Q: What does r²SCAN give for a (110)-oriented HfNb2CN2 surface (space group No. 107) (8.9 Å film)?
A: The γ_surf is 1.58 J/m2.